| formula | symmetry | case | functional | remark | highest phonon wavenumber at q = 0 (without LO–TO splitting) [cm^-1] |
|---|---|---|---|---|---|
| InGaAlAs3 (indium gallium aluminum arsenide) | P3m1, #156 | - | GGA-PBE | without LO-TO splitting | 348 |
| alpha-titanium | P6_3/mmc, #194 | +0.5% biaxial strain in the (0001) plane | MACE-MPA-0 (machine-learned potential) | without LO-TO splitting | 113 |